DFT results

Ti$_3$GeO$_8$ in Immm; rigid-ion Morse (force field) (remark: doubtful: the cell and its end members may not have kept one structure); mixing energy relative to GeO$_2$ and TiO$_2$ in the P42/mnm structure 7.829 meV/atom
TiGeO$_4$ in I4$_1$md; LAK (remark: doubtful: it includes the strain energy of another functional's geometry); mixing energy relative to GeO$_2$ and TiO$_2$ in the P42/mnm structure 40.02 meV/atom